compound & symmetry & theory & elastic Debye temperature [K] \\
\hline
Ba4Hg2BiAsSb2 & #6 & PET-OMAD-S (machine-learned potential) & 131.2 \\
LiGaSTe & #9 & r²SCAN & 246.6 \\
Ta2MoVC4 & Pmm2 & PBEsol & 572.4 \\
CsKS & P42/mmc & GAM & 127.2 \\